First-principles data

r²SCAN run on Fe2Pt3Cu intermetallic (space group P4/mmm) finished: field gradient Vzz (Fe) = 1.91 ×10²¹ V/m², field gradient's asymmetry (Fe) = 0.00, field gradient Vzz (Cu) = -0.43 ×10²¹ V/m², field gradient's asymmetry (Cu) = 0.00, quadrupole coupling size (Cu) = 2.27 MHz, highest NQR line (Cu) = 1.13 MHz
r²SCAN run on Ca2YPd3 intermetallic (space group Cmmm) finished: field gradient Vzz (Y) = 0.98 ×10²¹ V/m², field gradient's asymmetry (Y) = 0.01
r²SCAN+U run on KCu2F5 (potassium copper fluoride) (space group Imma) finished: field gradient Vzz (K) = 1.88 ×10²¹ V/m², field gradient's asymmetry (K) = 0.90, quadrupole coupling size (K) = 2.74 MHz, highest NQR line (K) = 1.54 MHz
r²SCAN run on SrY3Ir8 (space group R3m) finished: field gradient Vzz (Sr) = -0.20 ×10²¹ V/m², field gradient's asymmetry (Sr) = 0.00, quadrupole coupling size (Sr) = 1.50 MHz, highest NQR line (Sr) = 0.250 MHz
r²SCAN run on La3Y2NpN6 (lanthanum yttrium neptunium nitride) (space group C2/m) finished: field gradient Vzz (Y) = 2.79 ×10²¹ V/m², field gradient's asymmetry (Y) = 0.04
r²SCAN run on CaBiGa2O6 (calcium bismuth gallium oxide) (space group R3) finished: field gradient Vzz (Ca) = 3.13 ×10²¹ V/m², field gradient's asymmetry (Ca) = 0.00, quadrupole coupling size (Ca) = 3.09 MHz, highest NQR line (Ca) = 0.662 MHz, field gradient Vzz (Bi) = -5.45 ×10²¹ V/m², field gradient's asymmetry (Bi) = 0.00
r²SCAN run on Y3Co2Sn4 (space group C2/m) finished: field gradient Vzz (Co) = -2.72 ×10²¹ V/m², field gradient's asymmetry (Co) = 0.90, quadrupole coupling size (Co) = 27.6 MHz, highest NQR line (Co) = 5.40 MHz
r²SCAN run on VPdSi (vanadium palladium silicide) (space group Pnma) finished: field gradient Vzz (V) = -1.69 ×10²¹ V/m², field gradient's asymmetry (V) = 0.65, quadrupole coupling size (V) = 2.13 MHz, highest NQR line (V) = 0.435 MHz, field gradient Vzz (Pd) = -1.28 ×10²¹ V/m², field gradient's asymmetry (Pd) = 0.23
r²SCAN run on CuMnTiS4 (space group Imma) finished: field gradient Vzz (Cu) = -1.35 ×10²¹ V/m², field gradient's asymmetry (Cu) = 0.75, quadrupole coupling size (Cu) = 7.19 MHz, highest NQR line (Cu) = 3.91 MHz, field gradient Vzz (Mn) = 1.56 ×10²¹ V/m², field gradient's asymmetry (Mn) = 0.14
r²SCAN run on YBiB2O6 (space group R-3) finished: field gradient Vzz (Y) = -4.99 ×10²¹ V/m², field gradient's asymmetry (Y) = 0.00, field gradient Vzz (Bi) = -6.82 ×10²¹ V/m², field gradient's asymmetry (Bi) = 0.00, quadrupole coupling size (Bi) = 69.6 MHz, highest NQR line (Bi) = 11.6 MHz
r²SCAN+rVV10 run on ordered FrI0.75Cl0.25 (space group Cmmm) finished: field gradient Vzz (Cl) = 0.32 ×10²¹ V/m², field gradient's asymmetry (Cl) = 0.59, quadrupole coupling size (Cl) = 0.638 MHz, highest NQR line (Cl) = 0.337 MHz
r²SCAN+rVV10 run on Ba2BeZrS5 (barium beryllium zirconium sulfide) (space group Cmc21) finished: field gradient Vzz (Be) = -0.33 ×10²¹ V/m², field gradient's asymmetry (Be) = 0.63, quadrupole coupling size (Be) = 0.419 MHz, highest NQR line (Be) = 0.223 MHz, field gradient Vzz (Zr) = -9.33 ×10²¹ V/m², field gradient's asymmetry (Zr) = 0.27
r²SCAN run on Bi4MgO9 (bismuth magnesium oxide) (space group P2/c) finished: field gradient Vzz (Mg) = -2.32 ×10²¹ V/m², field gradient's asymmetry (Mg) = 0.11, quadrupole coupling size (Mg) = 11.2 MHz, highest NQR line (Mg) = 3.34 MHz
r²SCAN run on Mg3Rh2Ag3 (space group P-62m) finished: field gradient Vzz (Mg) = 1.77 ×10²¹ V/m², field gradient's asymmetry (Mg) = 0.11, quadrupole coupling size (Mg) = 8.52 MHz, highest NQR line (Mg) = 2.55 MHz, field gradient Vzz (Rh) = -4.47 ×10²¹ V/m², field gradient's asymmetry (Rh) = 0.00
r²SCAN run on NbZn intermetallic (space group P4/mmm) finished: field gradient Vzz (Nb) = 6.62 ×10²¹ V/m², field gradient's asymmetry (Nb) = 0.00, quadrupole coupling size (Nb) = 51.2 MHz, highest NQR line (Nb) = 8.54 MHz, field gradient Vzz (Zn) = -4.81 ×10²¹ V/m², field gradient's asymmetry (Zn) = 0.00
r²SCAN run on Cs7NbS6O24 (space group R-3) finished: field gradient Vzz (Nb) = -1.43 ×10²¹ V/m², field gradient's asymmetry (Nb) = 0.00, quadrupole coupling size (Nb) = 11.1 MHz, highest NQR line (Nb) = 1.85 MHz, field gradient Vzz (S) = 6.10 ×10²¹ V/m², field gradient's asymmetry (S) = 0.03